Computed values

ordered Y2Se0.5S2.5 in C2/m by r²SCAN → volumetric mass density 3.75 g cm⁻³, decomposition energy (negative if stable) 86 meV/atom, cohesive energy 5.67 eV atom⁻¹
intermetallic Mg2Zn17 in R-3m by r²SCAN → volumetric mass density 6.65 g cm⁻³, decomposition energy (negative if stable) 40 meV/atom, cohesive energy 1.51 eV atom⁻¹, N(EF) 0.26 per eV per atom
KLaSi(CN2)4 in P21212 by r²SCAN+rVV10 → volumetric mass density 2.49 g cm⁻³, decomposition energy (negative if stable) 42 meV/atom, cohesive energy 5.91 eV atom⁻¹
cesium silver oxide (CsAgO) in I4/mmm by r²SCAN → volumetric mass density 5.23 g cm⁻³, decomposition energy (negative if stable) -71 meV/atom, cohesive energy 3.00 eV atom⁻¹ [observed: CsAgO (KAgO type, I-4): density 5.1 g/cm³ (directly measured density)]
intermetallic CaTlPb2 in P42/mmc by r²SCAN → volumetric mass density 9.36 g cm⁻³, decomposition energy (negative if stable) 1 meV/atom, cohesive energy 2.81 eV atom⁻¹, N(EF) 0.53 per eV per atom
Ca4Y2Al7Cr2SiO24 in P1 by r²SCAN+U → volumetric mass density 3.98 g cm⁻³, decomposition energy (negative if stable) 49 meV/atom
tantalum chromium silicide (Ta2Cr3Si) in P63/mmc by r²SCAN → volumetric mass density 11.13 g cm⁻³, decomposition energy (negative if stable) 22 meV/atom, cohesive energy 5.46 eV atom⁻¹, N(EF) 0.31 per eV per atom
Ba2YGaTe5 in Cmc21 by r²SCAN+rVV10 → volumetric mass density 5.56 g cm⁻³, decomposition energy (negative if stable) 0 meV/atom, cohesive energy 4.24 eV atom⁻¹